First-principles data

Mo(CO)6 adsorbed on a full inhibitor layer of butanoic acid (bound by nPrCOOH → C4H7O2* + ½ H2; 5.6 per nm²) on bare TiN(100) (1.78 nm² cell) was studied in transition-state theory on optB88-vdW//r2SCAN+rVV10 (remark: not checked against measurements; with estimated vibrations), where its k_B T² d ln k_des/dT for molecular desorption at 250 °C equals 0.50 eV, its log10(k_des/s⁻¹) for molecular desorption at 150 °C equals 10.4, its log10(k_des/s⁻¹) for molecular desorption at 250 °C equals 11.6 and its log10(k_des/s⁻¹) for molecular desorption at 350 °C equals 12.4.
Bis(1-dimethylamino-2-propoxo)copper adsorbed on methylated amorphous SiO2 (a model of SiOCH), with 2.8 Si-CH3 and 1.4 OH per nm² (1.45 nm² cell) was studied in transition-state theory on optB88-vdW//r2SCAN+rVV10 (remark: not checked against measurements; one patch of a glass that a learned potential made; the slab may have a lower form), where its k_B T² d ln k_des/dT for molecular desorption at 250 °C equals 1.58 eV, its log10(k_des/s⁻¹) for molecular desorption at 150 °C equals 0.3, its log10(k_des/s⁻¹) for molecular desorption at 250 °C equals 3.9, its log10(k_des/s⁻¹) for molecular desorption at 350 °C equals 6.4 and its log10(k_des/s⁻¹) for molecular desorption at 450 °C equals 8.1.
Within transition-state theory on optB88-vdW//r2SCAN+rVV10, tricarbonyl(trimethylenemethane)ruthenium adsorbed on a full inhibitor layer of bis(dimethylamino)dimethylsilane (bound by SiMe2(NMe2)2 + H* → SiC4H12N* + C2H7N; 2.0 per nm²), less one molecule per cell, on amorphous MoO3 surface bearing 4.1 OH groups per square nanometer, a model of the native oxide on Mo metal (1.46 nm² cell) (remark: not checked against measurements; one patch of a glass that a learned potential made; the reference layer relaxed to a lower form; with estimated vibrations) is found to have a k_B T² d ln k_des/dT for molecular desorption at 250 °C of 1.04 eV, a log10(k_des/s⁻¹) for molecular desorption at 150 °C of 5.2, a log10(k_des/s⁻¹) for molecular desorption at 250 °C of 7.6 and a log10(k_des/s⁻¹) for molecular desorption at 350 °C of 9.1.
TiBr4 adsorbed on a full inhibitor layer of butanethiol (bound by BuSH → C4H9S* + ½ H2; 5.7 per nm²), less one molecule per cell, on bare Ru(0001) (1.57 nm² cell) was studied in transition-state theory on optB88-vdW//r2SCAN+rVV10 (remark: not checked against measurements; it binds more strongly between the inhibitors; the adsorbed precursor is ionized, so this holds only at about one per cell; with estimated vibrations), where its k_B T² d ln k_des/dT for molecular desorption at 400 °C equals 0.96 eV, its log10(k_des/s⁻¹) for molecular desorption at 250 °C equals 7.5, its log10(k_des/s⁻¹) for molecular desorption at 400 °C equals 9.6 and its log10(k_des/s⁻¹) for molecular desorption at 550 °C equals 10.9.
Within transition-state theory on HSE06-D3(BJ)//r2SCAN+rVV10, tetrakis(dimethylamido)hafnium adsorbed on a full inhibitor layer of butyltrihydroxysilane (bound by Si(nBu)(OH)3 + OH* → SiC4H11O3* + H2O; 4.2 per nm²), less one molecule per cell, on amorphous HfO2 with 6.7×10¹⁴ OH/cm² (1.19 nm² cell) (remark: not checked against measurements; one patch of a glass that a learned potential made; the reference layer relaxed to a lower form; with estimated vibrations) is found to have a k_B T² d ln k_des/dT for molecular desorption at 250 °C of 0.86 eV, a log10(k_des/s⁻¹) for molecular desorption at 150 °C of 8.8, a log10(k_des/s⁻¹) for molecular desorption at 250 °C of 10.8 and a log10(k_des/s⁻¹) for molecular desorption at 350 °C of 12.1.
MoO2Cl2 adsorbed on a full inhibitor layer of butylphosphonic acid (bound by BuPO3H2 → PC4H10O3* + ½ H2; 5.4 per nm²), less one molecule per cell, on bare Co(0001) (1.47 nm² cell) was studied in transition-state theory on rev-vdW-DF2//r2SCAN+rVV10 (remark: not checked against measurements; it binds more strongly between the inhibitors; rates may be too high at low temperature; with estimated vibrations), where its k_B T² d ln k_des/dT for molecular desorption at 400 °C equals 0.53 eV, its log10(k_des/s⁻¹) for molecular desorption at 250 °C equals 11.3, its log10(k_des/s⁻¹) for molecular desorption at 400 °C equals 12.5 and its log10(k_des/s⁻¹) for molecular desorption at 550 °C equals 13.2.
(tert-butylimido)tris(dimethylamido)tantalum adsorbed on Cu (111), bare (1.48 nm² cell) was studied in transition-state theory on optB88-vdW//r2SCAN+rVV10 (remark: not checked against measurements), where its k_B T² d ln k_des/dT for molecular desorption at 250 °C equals 1.53 eV, its log10(k_des/s⁻¹) for molecular desorption at 150 °C equals 4.4, its log10(k_des/s⁻¹) for molecular desorption at 250 °C equals 7.9, its log10(k_des/s⁻¹) for molecular desorption at 350 °C equals 10.3 and its log10(k_des/s⁻¹) for molecular desorption at 450 °C equals 12.0.
Bis(acetylacetonato)dioxomolybdenum adsorbed on a full inhibitor layer of aniline (bound by aniline → C6H6N* + ½ H2; 2.7 per nm²) on bare W(110) (1.48 nm² cell) was studied in transition-state theory on r2SCAN+rVV10 (remark: not checked against measurements; with estimated vibrations), where its k_B T² d ln k_des/dT for molecular desorption at 250 °C equals 3.26 eV, its log10 of the pre-exponential factor for molecular desorption in s⁻¹ at 250 °C equals 22.9, its log10(k_des/s⁻¹) for molecular desorption at 150 °C equals -16.0, its log10(k_des/s⁻¹) for molecular desorption at 250 °C equals -8.5 and its log10(k_des/s⁻¹) for molecular desorption at 350 °C equals -3.5.
Within transition-state theory on rev-vdW-DF2//r2SCAN+rVV10, tricarbonyl(trimethylenemethane)ruthenium adsorbed on a full inhibitor layer of pyridine (bound by pyridine → pyridine*; 1.9 per nm²), less one molecule per cell, on disordered RuO2 on Ru(0001) with an OH density of 3.8 nm⁻² (ruthenium native-oxide model) (1.57 nm² cell) (remark: not checked against measurements; its electronic state is in doubt; one patch of a glass that a learned potential made; with estimated vibrations) is found to have a k_B T² d ln k_des/dT for molecular desorption at 250 °C of 0.84 eV, a log10(k_des/s⁻¹) for molecular desorption at 150 °C of 8.1, a log10(k_des/s⁻¹) for molecular desorption at 250 °C of 10.1 and a log10(k_des/s⁻¹) for molecular desorption at 350 °C of 11.4.
H2 adsorbed on hydroxylated monoclinic ZrO2(-111), with 4.5 bridging OH per nm², carrying the product of Ru(acac)2(CO)2 → Ru(acac)(CO)2* + acac* (1.33 nm² cell) was studied in transition-state theory on HSE06-D3(BJ)//r2SCAN+rVV10 (remark: not checked against measurements; the precursor's own reaction is doubtful), where its k_B T² d ln k_des/dT for molecular desorption at 250 °C equals 0.02 eV, its log10(k_des/s⁻¹) for molecular desorption at 150 °C equals 12.4, its log10(k_des/s⁻¹) for molecular desorption at 250 °C equals 12.5, its log10(k_des/s⁻¹) for molecular desorption at 350 °C equals 12.5 and its log10(k_des/s⁻¹) for molecular desorption at 450 °C equals 12.5.
Within transition-state theory on r2SCAN+rVV10, MoCl5 adsorbed on a full inhibitor layer of FC6H4NH2 (bound by FC6H4NH2 → C6H5NF* + ½ H2; 2.6 per nm²) on Mo (110), bare (1.54 nm² cell) (remark: not checked against measurements; the adsorbed precursor is ionized, so this holds only at about one per cell; with estimated vibrations) is found to have a k_B T² d ln k_des/dT for molecular desorption at 400 °C of 1.86 eV, a log10 of the pre-exponential factor for molecular desorption in s⁻¹ at 400 °C of 16.8, a log10(k_des/s⁻¹) for molecular desorption at 250 °C of -1.2, a log10(k_des/s⁻¹) for molecular desorption at 400 °C of 2.9 and a log10(k_des/s⁻¹) for molecular desorption at 550 °C of 5.4.
Within transition-state theory on optB88-vdW//r2SCAN+rVV10, bis(ethylcyclopentadienyl)ruthenium adsorbed on a full inhibitor layer of (dimethylamino)trimethylsilane (bound by SiMe3(NMe2) → SiC5H14N* + ½ H2; 2.0 per nm²), less one molecule per cell, on bare tetragonal W2N(001), of the β-Mo2N type (1.46 nm² cell) (remark: not checked against measurements; its electronic state is in doubt; the slab has a lower form; with estimated vibrations) is found to have a k_B T² d ln k_des/dT for molecular desorption at 250 °C of 1.12 eV, a log10(k_des/s⁻¹) for molecular desorption at 150 °C of 6.2, a log10(k_des/s⁻¹) for molecular desorption at 250 °C of 8.8 and a log10(k_des/s⁻¹) for molecular desorption at 350 °C of 10.5.
Within transition-state theory on ωB97M-V//r2SCAN+rVV10, tetrakis(ethylmethylamido)hafnium adsorbed on amorphous Si3N4 with 4.3 F and 4.3 NH per nm² (1.16 nm² cell) (remark: not checked against measurements; crowded by its periodic images; one patch of a glass that a learned potential made; the slab has a lower form) is found to have a k_B T² d ln k_des/dT for molecular desorption at 250 °C of 1.34 eV, a log10(k_des/s⁻¹) for molecular desorption at 150 °C of 5.6, a log10(k_des/s⁻¹) for molecular desorption at 250 °C of 8.6, a log10(k_des/s⁻¹) for molecular desorption at 350 °C of 10.7 and a log10(k_des/s⁻¹) for molecular desorption at 450 °C of 12.1.
Within transition-state theory on ωB97M-V//r2SCAN+rVV10, diethylzinc adsorbed on a full inhibitor layer of (dimethylamino)trimethylsilane (bound by SiMe3(NMe2) + H* → SiC3H9* + C2H7N; 2.7 per nm²), less one molecule per cell, on amorphous Al2O3 with 7.2×10¹⁴ OH/cm² (1.11 nm² cell) (remark: not checked against measurements; one patch of a glass that a learned potential made; the slab has a lower form; with estimated vibrations) is found to have a k_B T² d ln k_des/dT for molecular desorption at 250 °C of 1.27 eV, a log10(k_des/s⁻¹) for molecular desorption at 150 °C of 3.5, a log10(k_des/s⁻¹) for molecular desorption at 250 °C of 6.4 and a log10(k_des/s⁻¹) for molecular desorption at 350 °C of 8.4.
HfCl4 adsorbed on a full inhibitor layer of (dimethylamino)trimethylsilane (bound by SiMe3(NMe2) → SiC5H14N* + ½ H2; 2.0 per nm²) on Rh (111), bare (0.99 nm² cell) was studied in transition-state theory on rev-vdW-DF2//r2SCAN+rVV10 (remark: not checked against measurements; it binds more strongly between the inhibitors; its electronic state is in doubt; r2SCAN+rVV10's magnetism here may be an artefact; with estimated vibrations), where its k_B T² d ln k_des/dT for molecular desorption at 250 °C equals 0.51 eV, its log10(k_des/s⁻¹) for molecular desorption at 150 °C equals 10.4, its log10(k_des/s⁻¹) for molecular desorption at 250 °C equals 11.6 and its log10(k_des/s⁻¹) for molecular desorption at 350 °C equals 12.4.
Within transition-state theory on rev-vdW-DF2//r2SCAN+rVV10, MoF6 adsorbed on bare W-terminated WC(0001) (0.88 nm² cell) (remark: not checked against measurements) is found to have a k_B T² d ln k_des/dT for molecular desorption at 250 °C of 2.32 eV, a log10(k_des/s⁻¹) for molecular desorption at 150 °C of -11.9, a log10(k_des/s⁻¹) for molecular desorption at 250 °C of -6.6, a log10(k_des/s⁻¹) for molecular desorption at 350 °C of -3.0 and a log10(k_des/s⁻¹) for molecular desorption at 450 °C of -0.4.